| compound | functional | remark | result |
|---|---|---|---|
| β-In0.25Ga1.75O3/β-Ga2O3 on β-In0.25Ga1.75O3(010) | a dielectric-dependent hybrid + SOC | - | CBO (second layer − the first layer) 0.180 eV; calculated band gap E_g of the first layer 4.747 eV; calculated band gap E_g of the second layer 4.856 eV |
| interface of In0.4375Al0.5625As0.9375P0.0625 with InAs1−xPx (x = 0.5625) on InP(001) | HSE06 + SOC | - | CBO (second layer − the first layer) -0.548 eV; VBO (first layer − the second layer) -0.130 eV; calculated band gap E_g of the first layer 1.575 eV; calculated band gap E_g of the second layer 0.896 eV |
| TiCu2Al/α-Ga2O3(0001) Schottky junction | r2SCAN with HSE06 band edges | this method failed its lab check | barrier height Φ_Bn 0.41 eV; barrier height Φ_Bp 4.21 eV |
| PdSn/diamond(110) Schottky junction | DFT (r2SCAN) | - | specific interface energy γ_i 4.39 J m-2 |
| ZrRh3(111) [Pm-3m] grown on iridium trifluoride (01-12) [R-3c] | r2SCAN+rVV10 | - | closest atomic contact across the interface 2.18 Å; interfacial dipole energy -2.96 eV |
| V3S(100) [I-42m] grown on tellurium(10-10) [P3121] | r2SCAN+rVV10 | - | closest atomic contact across the interface 2.61 Å; interfacial dipole energy -1.00 eV |
| Zr3Al3C5(0001) [P63/mmc] grown on Pd4Se(100) [P-421c] | r2SCAN+rVV10 | - | ideal work of separation 3.82 J m-2; closest atomic contact across the interface 2.24 Å; work function of the film minus that of the substrate -2.05 eV |
| interface of gallium arsenide with GaAs1−xPx (x = 0.3125) on GaAs0.6875P0.3125(001) | HSE06 + SOC | - | CBO (second layer − the first layer) 0.158 eV; VBO (first layer − the second layer) 0.185 eV; calculated band gap E_g of the first layer 1.373 eV; calculated band gap E_g of the second layer 1.716 eV |
| Rb2CaH4(001) [I4/mmm] grown on indium antimonide (110) [F-43m] | r2SCAN+rVV10 | - | ideal work of separation 0.17 J m-2; closest atomic contact across the interface 3.61 Å; interfacial dipole energy -0.62 eV |
| AlAs/Hg0.375Zn0.625S on GaAs(110) | HSE06 + SOC | - | VBO (first layer − the second layer) 0.653 eV; calculated band gap E_g of the first layer 1.969 eV; calculated band gap E_g of the second layer 1.797 eV |
| a-Sr0.9Al0.1O1.05 deposited on gallium nitride | r2SCAN with hybrid band edges | a learned potential made the glass; this method failed a lab check: barrier for electrons | CBO (insulator minus the semiconductor) 1.316 eV |
| barium selenide (100) [Fm-3m] grown on Rb2CaH4(001) [I4/mmm] | r2SCAN+rVV10 | - | ideal work of separation 0.55 J m-2; closest atomic contact across the interface 2.97 Å; interfacial dipole energy 0.95 eV |
| a-Zr0.7Ti0.3O2 deposited on silicon | dielectric-dependent PBE0 | a learned potential made the glass; this method failed its lab check | calculated electronic band gap of the insulating layer 4.975 eV |
| Ta2B on β-Ga2O3(-201) | DFT (r2SCAN) | - | specific interface energy γ_i -0.16 J m-2 |
| magnesium fluoride (101) [P42/mnm] grown on palladium(111) [Fm-3m] | r2SCAN+rVV10 | an idealized interface; this method failed its lab check | inverse interface capacitance 1/C_i (ions relaxed) -1.7 m²/F; added EOT (electronic + ionic response) -0.6 Å |
| SrSn0.5Ti0.5O3/YGaO3 on SrTiO3(001) | a dielectric-dependent hybrid + SOC | - | VBO (first layer − the second layer) -0.229 eV; calculated band gap E_g of the first layer 5.305 eV; calculated band gap E_g of the second layer 5.972 eV |
| arsenene/MoSi2N4 van der Waals heterostructure | r2SCAN+rVV10 with HSE06 band edges | this method failed a lab check: barrier for holes | VBO (bottom layer − the top layer) -0.346 eV |
| a-Pr0.6Al0.4O1.5 deposited on silicon | r2SCAN with hybrid band edges | a learned potential made the glass; this method failed its lab check; 4f levels left out | CBO (insulator minus the semiconductor) 1.783 eV; VBO (barrier for holes from the semiconductor into the insulator) 2.85 eV |
| aluminum(100)/single-layer phosphorene | r2SCAN+rVV10 | - | energy per unit area to separate the interface into unrelaxed slabs 0.642 J m-2; interlayer distance 2.584 Å; work function Φ of the contact 4.438 eV; shift of the vacuum level caused by the 2D overlayer 0.188 eV |
| amorphous SiO2/largely crystalline HfO2 with an oxide layer of 50% Gd and 50% Sm, at 3.6×10¹⁴ cations/cm² | r2SCAN with HSE06's opening | a learned potential made the glass; this method failed its lab check; 4f levels left out | calculated slab band gap 5.110 eV |
| HfGe/silicon(111) Schottky junction | DFT (r2SCAN) | - | specific interface energy γ_i 0.68 J m-2 |
| bismuth metasilicate (100) [Cmc21]/strontium bismuth tantalate (100) [Cmc21] heterointerface | r2SCAN+rVV10 with HSE06 band edges | - | VBO (film − the substrate) 0.20 eV |
| Pmn21 AgCu2PS4(010) on P21/c HfO2(111) | r2SCAN+rVV10 | - | ideal work of separation 0.65 J m-2; closest atomic contact across the interface 2.01 Å; interfacial dipole energy 0.22 eV |
| potassium phosphide (0001) [P63/mmc] grown on SrIn2P2(0001) [P63/mmc] | r2SCAN+rVV10 | - | ideal work of separation 0.68 J m-2; closest atomic contact across the interface 3.27 Å; interfacial dipole energy -2.83 eV |
| film of barium(110) on potassium bromide (110) (rock salt type) | r2SCAN+rVV10 with HSE06 band edges | - | barrier height Φ_Bn 0.59 eV |
| F-43m InP(100) on P-4m2 AlInAs2(001) [zincblende (100)], fit 4 | hybrid DFT (HSE06) | not checked against measurements | VBO (film − the substrate) -0.23 eV; CBO (film − the substrate) -0.25 eV |
| film of antimony(0001) on hafnium silicate (101) (zircon type) | r2SCAN+rVV10 with HSE06 band edges | - | barrier height Φ_Bn 4.40 eV |
| Tl3Ba on amorphous Al2O3 | DFT (r2SCAN) | a learned potential made the glass | separated-electrode WF 2.257 eV; work per unit area to separate the interface without relaxation 1.377 J m-2 |
| interface of AlxGa1−xSb (x = 0.6875) with In0.8125Ga0.1875As0.4375Sb0.5625 on GaSb(001) | HSE06 + SOC | - | CBO (second layer − the first layer) -1.061 eV; VBO (first layer − the second layer) -0.167 eV; calculated band gap E_g of the first layer 1.335 eV; calculated band gap E_g of the second layer 0.107 eV |
| MgAl2Se4(0001) [R-3m]/calcium fluoride (111) [Fm-3m] heterointerface | r2SCAN+rVV10 with HSE06 band edges | - | VBO (film − the substrate) 4.00 eV; CBO (film − the substrate) -3.53 eV |
| HfSSe/antimony telluride van der Waals heterostructure | r2SCAN+rVV10 with HSE06 band edges | this method failed a lab check: barrier for holes | VBO (bottom layer − the top layer) 0.916 eV |
| iron(110) [Im-3m] grown on tantalum disilicide (0001) [P6422] | r2SCAN+rVV10 | - | ideal work of separation 5.08 J m-2; closest atomic contact across the interface 2.36 Å; work function of the film minus that of the substrate 0.64 eV |